Q: What does r2SCAN+rVV10//rev-vdW-DF2 give for OH adsorbed on I-precovered Mo(321) with 5.4 I atoms per nm² (surface cell area 1.11 nm²) (remark: the same calculation in rev-vdW-DF2 missed its lab check on clean surfaces)?
A: The E_form using H₂O gas and H₂ gas as references is -1.26 eV and the E_ads − E_ads(clean surface), positive if weaker is 0.73 eV.

Task: estimate the HISS result for a silicon monovacancy near the interface of SiO₂ with the (111) face of silicon (in Si, 4.9 Å from interface 1, site coordinated by 4 Si, EF at the Si VBM, chemical potential referenced to Si) (remark: one site in one model; the defect moves or rebonds away from this site; not checked against measurements).
Answer: E_f (q = -2) 6.84 eV

Task: estimate the r²SCAN result for V_Ga near the interface of pseudomorphic Al₀.₅Ga₀.₅N on GaN(0001) (3.5 Å into the Al0.5Ga0.5N from interface 2, the N face, (000-1), of GaN against Al0.5Ga0.5N, at a site bonded to 4 N, Fermi level at the VBM of GaN, against α-Ga) (remark: one site in one model; not checked against measurements).
Answer: E_f (q = 0) 7.43 eV, E_f (q = -1) 8.19 eV, E_f (q = -2) 9.39 eV and E_f (q = -3) 10.93 eV

Q: What does r²SCAN give for a missing Ga atom near the Al₂O₃/Ga-terminated GaAs(001) interface (0.1 Å into the GaAs from interface 1, the upper cation-terminated (001) face of GaAs against Al2O3, at a site bonded to 2 As + 3 O, Fermi level at the VBM of GaAs, against α-Ga) (remark: one site in one model; includes a wider rearrangement of the stack; not checked against measurements)?
A: The E_f (q = -1) is 2.88 eV.